{"compound": "hydroxylated α-cristobalite SiO₂(101) (single silanols, 4.9 OH/nm²)", "system": "reaction O-H* + SiMe3(NHSiMe3) → O-SiMe2(NHSiMe3)* + CH4 (first ligand exchange), 1.63 nm² cell", "method": "HSE06-D3(BJ)//r2SCAN+rVV10 with a ωB97M-V cluster correction", "remark": "r2SCAN+rVV10 missed its lab check on barriers", "activation barrier (from the adsorbed state) [eV]": 1.97, "transition-state energy (relative to the separated reactants) [eV]": 0.94, "reverse barrier (from the adsorbed products) [eV]": 3.39, "overall barrier (largest rise from any state to a later one, desorption included) [eV]": 1.97}
{"compound": "clean Si(001)-(2×1) surface, εxx = εyy = +3.0%", "system": "reaction Si2H6(g) → SiH3* + SiH3* (dissociative adsorption; the two halves go to facing atoms of two dimer rows) at whichever two nearby dimer atoms give the lowest path (bare Si and bare Si), 2.51 nm² cell", "method": "rev-vdW-DF2//r2SCAN+rVV10", "remark": "r2SCAN+rVV10 missed its lab check on barriers; a bare dimer is flat rather than buckled in some state; a barrierless path may exist; a spin crossing wasn't calculated; on this stretched face a flat dimer may be lower", "activation barrier (from the adsorbed state) [eV]": 0.60, "transition-state energy (relative to the separated reactants) [eV]": -0.01, "reverse barrier [eV]": 2.12, "overall barrier (largest rise from any state to a later one) [eV]": 0.60}
{"compound": "a-Si₃N₄ with 4.3 NH₂/nm² and 4.3 NH/nm²", "system": "reaction BuCCH → C6H10* (in which the surface's Si-N bond parts; BuCCH = 1-hexyne), 1.16 nm² cell", "method": "ωB97M-V//r2SCAN+rVV10", "remark": "r2SCAN+rVV10 missed its lab check on barriers; its edge-sharing tetrahedra may be unusually reactive; one patch of a glass that a learned potential made; the slab has a lower form", "activation barrier (from the adsorbed state) [eV]": 2.41, "transition-state energy (relative to the separated reactants) [eV]": 1.58}
{"compound": "otherwise H-covered Si(001)-2×1", "system": "reaction CH3* + H* → CH4(g) (recombinative desorption) at facing atoms of two dimer rows (Ge-CH3 and Ge-H), 2.36 nm² cell", "method": "RPBE//r2SCAN+rVV10", "remark": "r2SCAN+rVV10 missed its lab check on barriers; a state with two lone dangling bonds may have a lower, spin-polarized form", "activation barrier (from the start of the path) [eV]": 2.23, "reverse barrier (from the adsorbed products) [eV]": 1.14}
{"compound": "hydroxylated α-Al₂O₃(0001) with 15.3 bridging OH/nm²", "system": "reaction O-H* + O-SiCl3* → (O)2SiCl2* + HCl (later ligand exchange; following O-H* + SiCl4 → O-SiCl3* + HCl; the grafted Si is bonded to one O of the surface), 1.37 nm² cell", "method": "r2SCAN+rVV10", "remark": "this method missed its lab check on barriers", "activation barrier [eV]": 0.65, "reverse barrier (from the adsorbed products) [eV]": 0.27, "overall barrier (largest rise from any state to a later one, desorption included) [eV]": 0.91}